Simulation summary

Cs4In3PuBr12 [Im-3m]; r2SCAN+U; N_5s(E_F) of In in states/(eV·In atom): 0.22; N_5p(E_F) of In in states/(eV·In atom): 0.047; N_6d(E_F) of Pu in states/(eV·Pu atom): 0.026; N_5f(E_F) of Pu in states/(eV·Pu atom): 0.18; N_4p(E_F) of Br in states/(eV·Br atom): 0.042